DFT results

We ran HSE06, as a correction to r2SCAN+rVV10 on monoclinic nickel metavanadate(001) (C2/m, no. 12) and found that its HSE06 depth of the valence band maximum below the vacuum level is 7.71 eV. When tetragonal Zr3Si2As4 (P4/nmm, no. 129) is calculated with DFT-r2SCAN, the formation energy from the elements is -0.9 eV per atom. We ran DFT-r2SCAN on MgIn14TcO24 (P1) and found that its density is 6.82 g cm⁻³, its decomposition energy ΔEd (compound minus competing phases) is 14 meV atom⁻¹ and its energy of cohesion is 4.62 eV per atom. When monoclinic Co3NiAlSi3 (Pm, no. 6) is calculated with DFT-r2SCAN, the density is 6.12 g cm⁻³, the decomposition energy ΔEd (compound minus competing phases) is 151 meV atom⁻¹, the energy of cohesion is 4.93 eV per atom and the density of states at the Fermi level is 0.20 per eV per atom. We ran r2SCAN+rVV10 on BaGa4Se7 (Pc) and found that its compression modulus is 36 GPa. When BiNb2S4 (Pmc21) is calculated with r2SCAN+rVV10, the net magnetic moment μ is 0.0 μ_B/atom. We ran DFT-r2SCAN on triclinic Ti29N31 (P-1, no. 2) and found that its Wulff shape flatness is 1.02, its weighted surface energy γ̄ (Wulff shape) is 1.54 J m⁻², its formation energy ΔEf for a 5 nm crystallite is -1.777 eV per atom and its sphericity (Wulff construction) is 0.82. When MoSnSb (P4/mbm) is calculated with DFT-r2SCAN, the net magnetic moment μ is 0.0 μ_B/atom.